{"formula": "Ba₂ZrSnO₆", "sg": "P4/mmm, No. 123", "xc": "optB88-vdW", "remark": "doubtful: it includes the strain energy of another functional's geometry", "formation enthalpy [eV per atom]": -3.12}
{"formula": "LiMgF₃", "sg": "Cmcm, No. 63", "xc": "PBE", "formation enthalpy [eV per atom]": -3.23}
{"formula": "HfSSe", "sg": "P3m1, No. 156", "xc": "r2SCAN+D3(BJ)", "effective mass of electrons [m_e]": 0.57}
{"formula": "ordered Sn₀.₁₂₅Ge₀.₈₇₅S", "sg": "Cm, No. 8", "xc": "LDA", "remark": "doubtful: it includes the strain energy of another functional's geometry", "formation enthalpy [eV per atom]": -0.35}